DFT results

At the PBEsol level, Cl diffusion along the Σ27 (115)[1-10] symmetric tilt grain boundary in fcc Cu (remark: the same calculation in r2SCAN missed its lab check) shows a segregation energy, E_seg, with respect to the most stable bulk site in Cu (negative for attraction) of -0.43 eV.